A15 IrNb₃, (001) plane strained biaxially by +2.4%, remaining dimensions unchanged / r²SCAN / nearest-neighbor distance averaged over all atoms: 2.684 Å / minimum first-shell distance around Ir: 2.891 Å / maximum first-shell Ir–neighbour separation r_max: 2.946 Å
AsIn₂Sb [P3m1], with the lattice vectors of In₂PSb / GGA-PBE / nearest-neighbor distance averaged over all atoms: 2.687 Å / mean As-site bond distance (CN = 4): 2.676 Å
CdCu₂O₄Sn [P3̄m1], uniaxial [11̄00] strain of -3%, laterally clamped / GGA-PBEsol / nearest-neighbor distance averaged over all atoms: 1.886 Å / minimum first-shell distance around Sn: 2.178 Å / maximum first-shell Sn–neighbour separation r_max: 2.198 Å
In3Al4P5As2 [Cm], +2.4% shear strain between [001] and [010] / GGA-PBE / nearest-neighbor distance averaged over all atoms: 2.442 Å / minimum first-shell distance around Al: 2.384 Å / maximum first-shell Al–neighbour separation r_max: 2.480 Å
cuprous aluminate [P4mm] / GGA-PBE (remark: doubtful) / nearest-neighbor distance averaged over all atoms: 1.934 Å / c-axis length: 3.352 Å
silver cobalt oxide [R3̄m], +4.5% [0001]/[112̄0] shear strain / GGA-PBEsol / nearest-neighbor distance averaged over all atoms: 1.948 Å / minimum first-shell distance around Ag: 2.117 Å / maximum first-shell Ag–neighbour separation r_max: 2.117 Å
C₃HfTa₂ [I4/mmm], uniaxial [100] strain of +1.6%, laterally clamped / GGA-PBEsol / nearest-neighbor distance averaged over all atoms: 2.230 Å / minimum first-shell distance around Hf: 2.265 Å / maximum first-shell Hf–neighbour separation r_max: 2.272 Å
tantalum phosphide [I4₁md], +2.25% [100]/[001] shear strain / GGA-PBEsol / nearest-neighbor distance averaged over all atoms: 2.502 Å / minimum first-shell distance around P: 2.493 Å / maximum first-shell P–neighbour separation r_max: 2.527 Å